Calculated properties

| Formula | Symmetry | System | Functional | Result |
|---|---|---|---|---|
| Bi<sub>2</sub>Cs<sub>2</sub>PbSn | P2<sub>1</sub>2<sub>1</sub>2<sub>1</sub>, orthorhombic | - | r2SCAN meta-GGA | calculated density 5.77 g/cm^3; decomposition energy ΔE<sub>d</sub> (compound minus competing phases) 19 meV atom⁻¹; cohesive energy E<sub>c</sub> 2.38 eV/atom |
| O<sub>6</sub>PoTi<sub>2</sub> | Pnma, orthorhombic | - | r2SCANh | E<sub>form</sub> -2.59 eV/atom |
| BaLiSe<sub>3</sub>Y | Cmcm, orthorhombic | - | r2SCAN+rVV10 | calculated bandgap 1.85 eV |
| Zr9S2 | P21/c | (010) surface | DFT (PBEsol) | surface energy per unit area 1.73 J m⁻² |
| Se<sub>6</sub>Si<sub>2</sub>SnZr | P-31c, trigonal | start: r²SCAN, carriers: holes | G0W0 from r2SCAN, with spin-orbit coupling where it matters, at 300 K | m*<sub>DOS</sub> (holes, G0W0) 5.26 m_e |
| ordered In<sub>0.8</sub>Ga<sub>0.2</sub>N | Cmc2<sub>1</sub>, orthorhombic | - | r2SCAN+rVV10 | cell volume per atom 14.5 Å^3/atom |
| zirconium monotelluride (ZrTe) | P4/nmm, tetragonal | - | r2SCAN+D4 | calculated bandgap 0.00 eV |
| HfSnTaW | Cmcm, orthorhombic | - | DFT (PBEsol) | calculated density 14.51 g/cm^3; decomposition energy ΔE<sub>d</sub> (compound minus competing phases) 118 meV atom⁻¹; density of states at the Fermi energy 0.42 per eV per atom |
| LiAgIn2Te4 | I-42m | - | r2SCAN meta-GGA | cell volume per atom 33.5 Å^3/atom |
| AgGaP<sub>4</sub>SiSn | Pc, monoclinic | - | r2SCAN meta-GGA | net magnetic moment μ 0.00 μ_B/atom |
| AgCaI<sub>3</sub> (100) surface | C2/c, monoclinic | - | r2SCAN meta-GGA | surface energy per unit area 0.02 J m⁻² |
| zirconium disilicide (ZrSi<sub>2</sub>) | P4<sub>2</sub>/nmc, tetragonal | - | r2SCAN meta-GGA | net magnetic moment μ 0.00 μ_B/atom |